Ba2MnO3 [C2/c] by r2SCAN+rVV10 (remark: not the ground state) → largest single-site spin moment (m_max) 3.815 μ_B
CuO(101) [P4_2/mmc], 7.7 Å film by PBE+U → E_vac − E_F 5.07 eV [measured: CuO (tenorite, C2/c): work function = 5.3 eV]
RuSi2 [Fm-3m] by PBE → lattice parameter a 5.676 Å, calculated density 5.712 g/cm^3, average nearest-neighbor distance 2.458 Å, average distance from Ru to its 8 nearest neighbors 2.458 Å
CdZn2S2Se(100) [Imm2], 3.9 Å film by HSE06@PBE → VBM depth below vacuum 6.50 eV
HfNb2Zr3C3N3 [P31m], (10-10) surface, 9.5 Å film by PBE → theoretical energy gap 0.00 eV
Nb, (110) slab, about 9 Å thick, with Ag for the outermost Nb by PBE → DOS near E_F (about ±0.2 eV) 1.037 states/eV per atom
Ga4AlP5 [Imm2], (100) surface, 5.8 Å film by PBE+D4 → theoretical energy gap 0.55 eV
GaAl2As3 [Imm2], (100) surface, 6.0 Å film by PBE → VBM depth below vacuum 5.22 eV
Ga3AlAs4(010) [Cm], 5.9 Å film by PBE → theoretical E_g^dir 0.935 eV [measured: Ga0.75Al0.25As (alloy, F-43m): band gap = 1.81 eV (film, 300 K, direct, reflectivity)]
WMoS2Se2 [P-3m1], Fe substituting for W, 1 in 6 by vdW-DF-C09 (remark: doubtful: the moment doesn't fit the electron count, so bands are partly filled on this k-mesh) → theoretical HOMO-LUMO gap 0.000 eV
SrYCoO4(100) [I4mm], 9.2 Å film by MACE-MPA-0 (machine-learned potential) → E_surf 0.87 J m-2
V2AlC MAX phase [P63/mmc], (10-10) surface, 7.6 Å film by PBE → E_surf 3.02 J m-2
IrNiGeSi [Pmm2] by MACE-MPA-0 (machine-learned potential) (remark: without LO-TO splitting) → highest-frequency Γ mode without LO–TO splitting 282 cm⁻¹
Mg2CdZnO4 [P4mm], Al substituting for Zn, 1 in 4 by PBE (remark: doubtful) → total spin moment per cell 0.107 μ_B, largest single-site spin moment (m_max) 0.018 μ_B
GaBP2 [P3m1] by WC → directional harmonic mean hole mass ⟨1/m_h*⟩⁻¹ 0.324 m_e
Sn5SiGe6 [P3m1] by GFN1-xTB (tight binding) → incompressibility 61 GPa